Computed values

We ran r²SCAN ΔSCF on r²SCAN+rVV10 geometries on a surface Hf atom (bonded to 4 F and 4 O; 2.2 Å below the adsorbate-free surface's top heavy atom; one of 2 alike) beside reacted SF4 (split into F3S (with no bond to the surface) and F (on Hf)) on fluorinated m-HfO2(-111) slab with 18.3 F atoms per nm² of surface (coverage 0.76 × 10¹⁴ cm⁻²) (remark: its lab check passed, but had no case like this; the surface is metastable, as it has a lower form; other products may be lower; less sure for a transition metal in a compound) and found that its core-level Hf 4f7/2 binding-energy shift (relative to the substrate's own line) is 0.98 eV, its initial-state part of the Hf 4f7/2 shift (relative to the substrate's own line) is 0.62 eV and its final-state (screening) part of the Hf 4f7/2 shift (relative to the substrate's own line) is 0.36 eV.